Simulation summary

According to DD-RSH-CAM + a hydrogenic model with r2SCAN's band mass, interstitial K in Al4Sb3As in P-43m (an ordered alloy) (remark: a lower state may be missing; spin-orbit coupling matters here, and is left out; this method missed its lab check) has a transition level above valence band (+1/0) of 1.45 eV and a transition level below conduction band (+1/0) of 0.02 eV.
According to PBEsol on r2SCAN geometries, an excess Rh atom in non-crystalline ZrSiO4 (ensemble mean over amorphous models, lowest-energy site in each) (remark: not checked against measurements; a learned potential made the glass) has a transition level above valence band (+3/+1) of 1.13 eV and a transition level above valence band (+1/-1) of 2.74 eV.
At the DD-r2SCAN level, a pair made of the F interstitial and the Si vacancy in 4H-SiC (Si_h site, net magnetic moment 0 μB when the charge is +1 and 1 μB when it is 0) (remark: the same atoms are lower as another defect; the spin is unsure) shows a transition level above valence band (+1/0) of 0.29 eV and a transition level below conduction band (+1/0) of 3.21 eV.
At the DD-r2SCAN level, Ga on In's site next to a vacancy of In in bixbyite In2O3 in Ia-3 (in its lowest form at each charge) (remark: not checked against measurements) shows a transition level above valence band (0/-1) of 2.60 eV, a pressure coefficient of the transition level's height above the valence band (0/-1) of -13 meV/GPa and a pressure coefficient of the transition level's depth below the conduction band (0/-1) of 49 meV/GPa.
At the HSE06 level, the Pt interstitial in cubic ordered In0.25Al0.75As in P-43m (alloy with ordered site occupancies) (remark: a lower state may be missing; spin-orbit coupling matters here, and is left out; less sure for a partly filled d or f shell; this method missed its lab check) shows a transition level above valence band (+1/0) of 0.41 eV and a transition level below conduction band (+1/0) of 1.74 eV.
According to HSE06, a substitutional S dopant in cubic diamond (C) (M_tot = 1 μ_B at q = +1, M_tot = 0 μ_B at q = 0) has a transition level above valence band (+1/0) of 3.76 eV and a transition level below conduction band (+1/0) of 1.54 eV.
According to r2SCAN, a Rh-for-Ga substitution in CuAu-type In0.5Ga0.5As (M_tot = 1 μ_B at q = +1, M_tot = 2 μ_B at q = 0) (remark: the spin is unsure; this method missed its lab check) has a transition level above valence band (+1/0) of 0.20 eV and a transition level below conduction band (+1/0) of 0.10 eV.
At the DD-RSH-CAM level, a H-for-P substitution in tetragonal ordered In0.5Al0.5P in P-4m2 shows a transition level above valence band (+2/0) of 0.82 eV, a transition level below conduction band (+2/0) of 1.56 eV, a transition level above valence band (0/-1) of 1.77 eV and a transition level below conduction band (0/-1) of 0.61 eV.
At the rev-vdW-DF2 level, free-standing 2H-MoTe2 monolayer with an adsorbed Ge atom (remark: such values missed their lab check) shows a transition level above valence band (+2/+1) of 0.01 eV, a transition level below conduction band (+2/+1) of 1.10 eV, a transition level relative to the vacuum level (+2/+1) of -5.07 eV, a transition level above valence band (+1/0) of 0.45 eV, a transition level below conduction band (+1/0) of 0.66 eV and a transition level relative to the vacuum level (+1/0) of -4.63 eV.
According to PBEsol on r2SCAN geometries, an excess Ru atom in non-crystalline TiSi2O6 (ensemble mean over amorphous models, lowest-energy site in each) (remark: not checked against measurements; a learned potential made the glass; this method may prefer other sites) has a transition level above valence band (+2/0) of 2.23 eV.
At the HSE06 level, an adatom of N on free-standing monolayer 2H-MoSe2 (remark: the same atoms are lower as another defect; a charge is only barely stable; such values missed their lab check) shows a transition level above valence band (+1/0) of 0.12 eV, a transition level below conduction band (+1/0) of 1.85 eV and a transition level relative to the vacuum level (+1/0) of -5.60 eV.
At the r2SCAN+rVV10 level, substitutional Ag on the Pd site in a freestanding pentagonal PdS2 monolayer (remark: such values missed their lab check) shows a transition level above valence band (+1/0) of -0.04 eV, a transition level below conduction band (+1/0) of 1.48 eV, a transition level relative to the vacuum level (+1/0) of -5.80 eV, a transition level above valence band (0/-1) of 1.40 eV, a transition level below conduction band (0/-1) of 0.04 eV and a transition level relative to the vacuum level (0/-1) of -4.35 eV.